First-principles data

CuAg3Cd2Ge2Te8 (space group #5); HSE06 (remark: doubtful: it includes the strain energy of another functional's geometry); mixing energy relative to Cu2CdGeTe4 and Ag2CdGeTe4 in the I-42m structure 2.873 meV atom⁻¹